## amorphous InGaZnO_x (In/Ga/Zn molar ratio 4/1/1), O atom (of a hydroxyl; neighbours Ga at 2.00 Å (which has 6 O), In at 2.18 Å (6 O), In at 2.51 Å (6 O); H at 0.993 Å; 0.99 Å from the defect) at interstitial H (charge +1; as a hydroxyl; nearest metals Ga at 2.4 Å, In at 2.6 Å, In at 2.6 Å, In at 2.9 Å and Ga at 3.2 Å)
LAK with a full core hole on r2SCAN geometries results
remark: such values missed their lab check; a learned potential made the glass
O K-edge absorption onset shift relative to the same atom without the defect: 2.27 eV
O K-edge absorption centroid shift relative to the same atom without the defect: 1.35 eV

## Si(nPr)(OMe)3 adsorbed on α-cristobalite SiO2(101) with 2.4 OSiMe3 and 2.4 OH per nm², undissociated, 0.61 molecules/nm²
r2SCAN+rVV10 results
remark: distant slab atoms move, so it may depend on the cell's size; one of several forms of this termination
deformation energy of the substrate: 0.38 eV
deformation energy of the adsorbate: 0.07 eV
E_int between the deformed adsorbate and surface: -1.24 eV
non-local van der Waals contribution to the adsorption energy: -0.66 eV

## clean Cu(111) surface, O atom (bonded to C and Si, and to Cu of the surface; one of 2 alike) of intact adsorbed Si(nPr)(OMe)3, coverage = 0.67/nm2
r2SCAN+rVV10 results
bond length d(O-C): 1.44 Å
bond length d(O-Si): 1.66 Å
adsorbate–surface O–Cu bond length: 2.24 Å
height above the topmost non-hydrogen atom of the adsorbate-free surface: 2.3 Å

## aqueous cleavage of the Si-O bond of SiF2-O in the ring SiF2O(SiH2O) (a cluster model of strained SiO2) by acid hydrolysis with H3O⁺, 3 added explicit waters, c(etchant) = 1 mol/L, along the associative path
PBE0-D3(BJ)/SMD//B3LYP-D4 results
remark: this method missed its lab check; probably too high, as the hydronium must stay beside the bond
ΔGRC relative to isolated reactants (T = 25 °C): 31.7 kJ/mol
free energy ΔG of the reaction intermediate referenced to infinitely separated reactants (adduct, 25 °C): -3.3 kJ/mol
Gibbs free energy of the product complex relative to the separated reactants at 25 °C: -80.0 kJ/mol